Calculated properties

beta-Cr2N in P-31m was studied in r²SCAN, where its DOS within ~0.2 eV of EF equals 0.974 states/eV per atom.